DFT results

With AFQMC on cohesion (against r2SCAN), we obtain for CaMgO2 (Pmmn) a cohesive energy correction ΔE_coh from AFQMC of -0.11 eV per atom.

With AFQMC on cohesion (against r2SCAN), we obtain for Li4C3 (C2/m) a cohesive energy correction ΔE_coh from AFQMC of -0.01 eV per atom.